DFT results

Calculations on a-InGaZnO (In:Ga:Zn = 3:1:2) with one O atom replaced by N (at an O site originally bonded to In at 2.07 Å, In at 2.13 Å, In at 2.15 Å) with HSE06 (relaxed in HSE06) (remark: a learned potential made the glass; not checked against measurements, and a related check on crystals missed; one site in one model) yield a charge-state transition level (0/-1) under the CBM of -0.34 eV and a charge-state transition level (0/-1) referenced to the VBM of 2.73 eV.
Calculations on N on O's site next to interstitial Na in α-quartz SiO2 in P3221 (charge +1, C1 symmetry) with RPBE at r²SCAN's lattice yield a mean N–Si distance (defect N to 2 Si neighbours) of 1.730 Å.
With transition-state theory on rev-vdW-DF2//r²SCAN+rVV10, we obtain for the reaction [C2H5O]* + Ru(dmbd)(CO)3 → [C2H5O]Ru(dmbd)(CO)2* + CO (Ru(dmbd)(CO)3 = tricarbonyl(2,3-dimethylbutadiene)ruthenium) at a full inhibitor layer of ethanol (bound by EtOH → C2H5O* + ½ H2; 6.7 per nm²), less one molecule per cell, on TiN(100) (clean surface) (1.78 nm² cell, gas at 10 Pa) (remark: not checked against measurements; a higher saddle may lie on the way; an unconfirmed saddle; its electronic state is in doubt; with estimated vibrations) a log10 of the forward rate constant from the adsorbed state (s⁻¹) at 250 °C of -16.0.
With DD-PBE0 on HSE06 geometries, we obtain for Co_Si in c-Si (charge -2, spin 3/2, about Td symmetry, nucleus: Si with 4 Si at 2.35 to 2.36 Å, 5.94 Å from the atom with the most spin, mean of 12 alike) (remark: sensitive to the k-mesh) an integrated spin magnetization in the atom's Voronoi volume of 0.018 electrons.
With r²SCAN+rVV10 on rescaled rev-vdW-DF2 geometries, we obtain for a single Si-for-Ru substitution in the terminating Al/Ru plane of RuAl(110) (remark: the same calculation in rev-vdW-DF2 missed its lab check on pure metals; the slab may have a lower magnetic state) a substitution energy E_sub (Si on the Ru site, elemental solid reference states) of -0.86 eV and an E_segr from a like site at 4.2 Å depth to this site (negative if exothermic) of -1.57 eV.
With HSE06 on r²SCAN geometries, we obtain for an O atom (bonded to 3 Ga at 1.87 to 2.08 Å) in am-Ga2O3 (defect-free, quenched sample 4) (remark: such values missed their lab check; a learned potential made the glass; the sign means little, as η is near 1) a ¹⁷O quadrupole coupling constant (C_Q) of -4.46 MHz.
Calculations on Ru(hfac)2 adsorbed on Ru(0001) (hfac: hexafluoroacetylacetonate) with optB88-vdW//rev-vdW-DF2 (remark: the same calculation in rev-vdW-DF2 missed its lab check) yield a ΔE_form, energy zero set by solid Ru and H2O, CH4, HF and H2 gases of 15.69 eV.
With transition-state theory on rev-vdW-DF2//r²SCAN+rVV10 (no better than guessing on published processes), we obtain for the initial uptake of trichloro(cyclopentadienyl)hafnium after the inhibitor bis(dimethylamino)dimethylsilane (100 Pa; a layer with a one-molecule gap in each cell wherever it stays) on bare Cu(111) vs. a-SiO2 (4.1 OH/nm²) (precursor at 10 Pa) (remark: this method missed its lab check on sticking probabilities; first steps on ideal surfaces, not a film's selectivity; one patch of a glass that a learned potential made; the limits are for a further step that takes 1 s or no time; the slab has a lower form; this approach missed its lab check on selectivity; uptake on SiO2 may be too high) a minimum log10 ratio of the uptake rate on Cu(111) to that on SiO2 at 150 °C of -3.2, a minimum log10 ratio of the uptake rate on Cu(111) to that on SiO2 at 250 °C of -4.9, an upper limit of the common logarithm of the uptake rate on Cu(111) divided by that on SiO2, 150 °C of 6.3 and an upper limit of the common logarithm of the uptake rate on Cu(111) divided by that on SiO2, 250 °C of 5.6.